Within harmonic transition-state theory on optB88-vdW//rev-vdW-DF2, the reaction TaH2(Cp)* → TaH(Cp)* + H* on Si-terminated TaSi2(10-12) (remark: the same calculation in rev-vdW-DF2 missed its lab check on barriers) is found to have a common logarithm of the rate constant of the back reaction in s⁻¹ per site, at 300 °C and unit coverages of 9.8.

A vacancy of Zn in wurtzite ZnO (P63mc) (charge -1, spin 1/2, about Cs symmetry, nucleus: O with 3 Zn at 2.00 to 2.01 Å, with the most spin) was studied in HSE06, where its l = 1 component of the spin population in the atom's PAW sphere equals 0.677 electrons.

a neutral Ne atom interacting with a neutral Kr atom in vacuum (head-on approach along the lowest potential curve found, at the stated c.m. energy) was studied in scalar-relativistic LDA (remark: the same calculation in r2SCAN missed its lab check on noble gases' repulsion below 80 eV), where its distance of closest approach at 1000 eV equals 0.4506 angstrom and its distance of closest approach at 3000 eV equals 0.2952 angstrom.

polar orthorhombic HfO2 (space group 29) with cation-site Sb at 18.8% and compensating O vacancies on 4.69% of the O sublattice (unstressed, a single quasi-random Hf26Sb6O61 supercell, uniform P reversal in which polar and spacer layers trade places) was studied in HSE06 on r2SCAN+rVV10 geometries (remark: not checked against measurements; may be too low, as this method's own top may lie elsewhere; another path to the same state is lower), where its transition-state energy for polarization switching, relative to the initial polar state equals 41.5 meV per formula unit.

The etch step (*N)2(*NH)SiF + HF(g) + H2O(g) → (*N)2SiF2···*NH2 + H2O(g) (HF adding across the Si-N back bond (to *NH), with H2O as the proton's relay; biaxially strained by +4%) on (0001)-oriented β-Si3N4 covered by NH2 and NH species at respective areal densities of 6.0 and 6.0 per nm² (cell area 1.62 nm²) was studied in r2SCAN+rVV10, where its change in outward dipole moment per cell after the reaction step and removal of any gaseous product, relative to the surface before the step equals -0.05 e Å.

Within LDA, rutile TiO2 with 1 Sr for Ti and 2 F for O in 8 formula units (lowest arrangement found, stress-free, space group Imm2, the ideal rutile cell's axes a ≤ b, single domain at 0 K and fixed strain) (remark: the same calculation in r2SCAN+rVV10 missed its lab check; undoped rutile TiO2 comes out much too soft) is found to have a dielectric constant along b between fields of ±1 MV/cm of 33.4, an induced polarisation along the b axis at 1 MV/cm, in the stiffer sense of 2.84 μC/cm², a stored energy density U under an electric field of 1 MV/cm in the less polarizable sense along b of 1.41 J/cm³, a ΔP_b from 0 to 1 MV/cm (E ∥ b, softer sense) of 2.90 μC/cm² and a W_st (1 MV/cm, E ∥ b, softer sense) of 1.44 J/cm³.

Within ωB97M-V//ωB97X-D3(BJ), gaseous Sn(NHMe)4 (name: tetrakis(methylamido)tin) (remark: not checked against measurements) is found to have an IP_vert of 8.26 eV, an adiabatic IE of 7.54 eV, an adiabatic electron affinity (AEA) of 0.12 eV and a first VDE of the corresponding monoanion of 1.52 eV.

Ni on Mo's site at the 1/2⟨111⟩ 71° mixed dislocation in Mo (Im-3m) (Burgers vector 1/2⟨111⟩, line along ⟨111⟩, glide plane (110), one defect per 8.1 Å of line) was studied in PBEsol, where its d_NN(Ni) in the bulk equals 2.71 angstrom and its q_Löwdin(Ni), bulk equals 0.43 e.

Within r2SCAN on HSE06 geometries, nitrogen in an interstitial position (N_{i}) in α-Al2O3 (R-3c, rhombohedral) (charge 0, spin 1/2, about C1 symmetry, nucleus: Al with 5 O at 1.80 to 2.00 Å and 1 N at 2.04 Å, 2.04 Å from the atom with the most spin) is found to have an aluminum-27 nuclear quadrupole coupling eQV_zz/h of -3.67 MHz and a ∫(ρ↑ − ρ↓) dV over the atom's Voronoi cell of 0.029 electrons.

Within B2GP-PLYP-D3(BJ)//ωB97X-D3(BJ), the gas-phase dissociative ionization e⁻ + MoO2Cl2(NHMe2) → MoO2Cl(NHMe2)⁺ + Cl + 2 e⁻ (remark: not checked against measurements) is found to have a 0 K thermochemical threshold energy of 10.47 eV.

Cobalt in an interstitial position (Co_{i}) in 4H-SiC (4H polytype, charge 0, spin 1/2, about Cs symmetry, nucleus: Co with 4 C at 1.94 to 2.03 Å and 6 Si at 2.20 to 2.32 Å, part of the defect and with the most spin) was studied in PBEsol on HSE06 geometries (remark: not checked against measurements; this charge is never the stable one), where its e²Qq/h (⁵⁹Co) equals 79.8 MHz.

interstitial hydrogen near the interface between Si3N4 and Si(001) (host a-Si3N4, depth from interface 2: 1.3 Å, bonded neighbors: 1 N at q = +1, 1 Si at q = -1) was studied in r²SCAN (remark: one site in one model; one charge is only metastable; a lower state of another sort isn't counted; the defect moves or rebonds away from this site; the same calculation in HSE06 missed its lab check), where its thermodynamic transition level ε(+1/0) relative to the Si valence band maximum equals 2.40 eV.

Within r2SCAN+rVV10//rev-vdW-DF2, CH3NCH2(ads) → CH3NCH(ads) + H(ads) on Si-terminated NbSi2(10-12) (remark: the same calculation in rev-vdW-DF2 missed its lab check) is found to have a reaction barrier measured from the adsorbed reactant of 0.64 eV and a TS energy vs. gas-phase reactant of -1.33 eV.

the electron-attachment-induced fragmentation of vapor-phase SbO2(OH) into SbO(OH)⁻ and neutral O was studied in CCSD(T)//ωB97X-D3(BJ) (remark: not checked against measurements), where its 0 K thermochemical threshold energy equals 1.05 eV.

Within rev-vdW-DF2, Al(acac)(CH3) on the Al/Rh-terminated RhAl(110) surface (acac: acetylacetonate) is found to have a shortest interfacial Al–Rh bond, adsorbate Al to surface Rh of 2.51 angstrom, a shortest bond between an Al atom of the adsorbate and an Al atom of the surface of 2.77 angstrom, a shortest interfacial C–Rh bond, adsorbate C to surface Rh of 2.24 angstrom, a shortest interfacial O–Al bond, adsorbate O to surface Al of 1.87 angstrom, an Al–C bond distance in the adsorbate of 1.96 angstrom and a d_max(C-C) within the adsorbate of 1.52 angstrom.

the gas-phase dissociative ionization e⁻ + CoMe(CO)4 → Co(CO)4⁺ + CH3 + 2 e⁻ was studied in ωB97M-V//ωB97X-D3(BJ) (remark: not checked against measurements; far from the other functionals; the double hybrid and the other functionals disagree; a ground state's spin is unsure), where its 0 K thermochemical threshold energy equals 8.62 eV.